Q: What does DFT (r2SCAN) give for rhombohedral lithium metaniobate (space group R3c)?
A: The band gap Eg neglecting spin-orbit coupling (r2SCAN) is 4.00 eV.
Experiment gives LiNbO3 (R3c) a band gap of 4.0 eV (approximate value).

Q: What does DFT (r2SCAN) give for monoclinic InB3O6 (space group C2)?
A: The band gap Eg neglecting spin-orbit coupling (r2SCAN) is 4.13 eV.

Task: estimate the DFT (r2SCAN) result for rhombohedral Tl2U3TiO12 (thallium uranium titanium oxide) (space group R-3m).
Answer: band gap Eg neglecting spin-orbit coupling (r2SCAN) 1.97 eV

Q: What does DFT (r2SCAN) give for orthorhombic PbAl2S4 (lead aluminum sulfide) (space group Cccm)?
A: The band gap Eg neglecting spin-orbit coupling (r2SCAN) is 3.04 eV.

Q: What does DFT (r2SCAN) give for orthorhombic Be4H7Cl (space group Pmn2_1)?
A: The band gap Eg neglecting spin-orbit coupling (r2SCAN) is 6.38 eV.

Task: estimate the DFT (r2SCAN) result for monoclinic C15H12N2O2 (space group P2_1).
Answer: band gap Eg neglecting spin-orbit coupling (r2SCAN) 2.90 eV

Q: What does DFT (r2SCAN) give for orthorhombic Pb2PtO4 (lead platinum oxide) (space group Pbam)?
A: The band gap Eg neglecting spin-orbit coupling (r2SCAN) is 0.71 eV.

Task: estimate the DFT (r2SCAN) result for monoclinic TaVO5 (tantalum vanadium oxide) (space group P2_1/c).
Answer: band gap Eg neglecting spin-orbit coupling (r2SCAN) 2.62 eV

Q: What does DFT (r2SCAN) give for monoclinic Ca4HgBr8 (calcium mercury bromide) (space group C2/m)?
A: The band gap Eg neglecting spin-orbit coupling (r2SCAN) is 3.82 eV.

Q: What does DFT (r2SCAN) give for Na3SbS3 (space group P213)?
A: The band gap Eg neglecting spin-orbit coupling (r2SCAN) is 2.78 eV.